Simulation summary

According to r2SCAN+rVV10, the cubic ZnS(110)/cubic La2Zr2O7(110) interface has a work of separation of 0.769 J/m2, a shortest distance across the interface of 1.97 Å and an interfacial dipole shift of 1.63 eV.
At the r2SCAN+rVV10 level, the tetragonal TaBO4(110)/tetragonal Ba2ZrO4(001) interface shows a work of separation of 0.396 J/m2, a shortest distance across the interface of 2.89 Å and an interfacial dipole shift of 0.784 eV.